Task: estimate the PBE result for a 2D sheet of ordered WS0.5Se1.5 (uniaxial ΔL/L0 = +1% along the in-plane direction orthogonal to a shortest lattice vector).
Answer: CBM effective mass 0.34 m_0

Task: estimate the rev-vdW-DF2 result for WMoSe2Te2 in P3m1 (remark: doubtful: the k-points may have missed a band edge, or a crossing of bands).
Answer: CBM effective mass 0.53 m_0